When Cs2KCu3P2 in R-3m is calculated with r²SCAN+rVV10, the cell volume per atom is 27.0 Å³/atom.

We ran r2SCAN on BaInSn4 in Immm and found that its cell volume per atom is 31.0 Å³/atom.

We ran r2SCAN on CrFe3Ir12 in P4/mmm and found that its cell volume per atom is 13.8 Å³/atom.

We ran r2SCAN on Sc4Rh2PtIn in R-3m and found that its cell volume per atom is 18.2 Å³/atom.

We ran r2SCAN on CrFeSb4 in P2/m and found that its cell volume per atom is 22.0 Å³/atom.

When LaY3Ru in P-1 is calculated with r2SCAN, the cell volume per atom is 30.9 Å³/atom.

We ran r2SCAN on NbMoB2 in Pmc2_1 and found that its cell volume per atom is 10.8 Å³/atom.

When Sr8AuIn2 in C2/m is calculated with r2SCAN, the cell volume per atom is 39.8 Å³/atom.

We ran r2SCAN on FeNi12Ge3 in P4/mmm and found that its cell volume per atom is 11.0 Å³/atom.

When Y4Ru3Pt in P4/mmm is calculated with r2SCAN, the cell volume per atom is 19.9 Å³/atom.

When La2MgAl3 in R-3m is calculated with r2SCAN, the cell volume per atom is 23.5 Å³/atom.

We ran r2SCAN on Nb2MnRu3 in P63/mmc and found that its cell volume per atom is 15.1 Å³/atom.

When C12H12CoN8O2 in P2_1/c is calculated with r²SCAN+rVV10, the cell volume per atom is 9.2 Å³/atom.

When C27H34N6RuSi3 in R3 is calculated with r²SCAN+rVV10, the cell volume per atom is 10.1 Å³/atom.

We ran r2SCAN on La2Pt4InSb3 in P-4m2 and found that its cell volume per atom is 22.7 Å³/atom.

We ran r2SCAN on LaPd4In2 in I4/mmm and found that its cell volume per atom is 19.3 Å³/atom.